First-principles data

formula & space group & case & method & result \\
\hline
Sc$_4$Ir$_7$Si$_6$(110) slab & Im-3m, No. 229 & Sc$_2$IrSi$_2$-terminated, with 2 Ir beneath and, on the other side, terminated by 2 Ir, with 2 Si beneath & r2SCAN & mean surface energy γ 2.19 J/m2; azimuthally averaged mean surface stress (tensile > 0) 0.7 N/m \\
orthorhombic ZnTi$_2$B$_2$ & Cmmm & (110) slab, outermost layer half a layer of Zn, subsurface B & r2SCAN & half the trace of the surface stress tensor (tensile positive) 2.4 N/m \\
ZnBeTe$_2$ & Pmn2$_1$, No. 31 & Zn-on-Te antisite (Zn$_{\mathrm{Te}}$), site 2a at 0 0.86 0.23 & DD-RSH-CAM & transition level ε(2−/−) measured from the VBM 2.07 eV; transition level ε(2−/−) measured down from the CBM 0.80 eV \\
o-MoRuP & - & - & r2SCAN & formation enthalpy -0.56 eV/atom \\